Crystal & Symmetry & Theory & Formation energy from the elements [eV/atom] & expt. \\
\hline
CuBiSe$_2$ & R3m, #160 & HSE06 & -0.3 & CuBiSe2 (phase not stated): formation enthalpy -105.9 kJ/mol (298 K, EMF) \\
Ir$_4$Sn$_3$Pb$_5$ & P-43m, #215 & optB86b-vdW & 0.0 & - \\